Simulation summary

Q: What does HSE06 hybrid DFT give for an Au interstitial defect (Au(i)) in sellaite (MgF2)?
A: The shortest Au–F separation, defect charge +1 is 2.13 Å and the shortest Au–Mg separation, defect charge -1 is 2.48 Å.